Task: estimate the r2SCAN meta-GGA result for C54 TiSi2 (Fddd, orthorhombic) (pressurized to 4.5 GPa).
Answer: longest Si bond length in the first coordination shell 2.762 Å and volume strain εV -2.843 %

Task: estimate the DFT (PBEsol) result for ordered Li4Si0.5Ge0.5O4 (Amm2, orthorhombic) (+0.8% axial strain in the [010] direction).
Answer: longest Si bond length in the first coordination shell 1.664 Å and strain averaged over the two transverse directions -0.188 %

Q: What does DFT (PBEsol) give for GeSi2N4 (Pm, monoclinic) (-3% axial strain in the [010] direction)?
A: The longest Si bond length in the first coordination shell is 1.756 Å and the strain averaged over the two transverse directions is 0.581 %.

Q: What does DFT (PBE) give for PtNiSi2 (Pmc21, orthorhombic) (-3% (100) biaxial strain)?
A: The longest Si bond length in the first coordination shell is 2.769 Å and the (100) out-of-plane strain is 3.378 %.

Q: What does r2SCAN meta-GGA give for ordered Si0.5Ge0.5 (C2/c, monoclinic) (pressurized to 1.5 GPa)?
A: The longest Si bond length in the first coordination shell is 2.388 Å and the volume strain εV is -1.692 %.

Task: estimate the DFT (PBE) result for HfSnSi2O8 (P2, monoclinic) (+1% (010) biaxial strain).
Answer: longest Si bond length in the first coordination shell 1.921 Å and (010) out-of-plane strain -0.959 %

Task: estimate the DFT (PBE) result for Pt2SiGe (Pmc21) (+1.5% uniaxial strain along [100]).
Answer: longest Si bond length in the first coordination shell 3.008 Å and strain averaged over the two transverse directions -0.537 %

Q: What does DFT (PBEsol) give for Si4C3Ge (Cm, monoclinic) (+2% axial strain in the [001] direction)?
A: The longest Si bond length in the first coordination shell is 2.047 Å and the strain averaged over the two transverse directions is -0.598 %.